- rhombohedral AgO₃Ru(011̄2) slab [R3̄, rhombohedral], top layer O, then O, from the bulk band edges: r²SCAN ionization potential (IP) 6.26 eV